amorphous InGaZnO4, O atom (bonded to 1 In, 1 Ga and 1 Zn; 3.71 Å from the defect) at interstitial H (charge +1; as a hydroxyl; nearest metals Ga at 2.4 Å, Zn at 2.5 Å, Zn at 2.7 Å, Zn at 2.8 Å and Ga at 3.0 Å) | LAK on r²SCAN geometries (remark: such values missed their lab check; a learned potential made the glass) | ¹⁷O quadrupolar coupling constant C_Q 5.26 MHz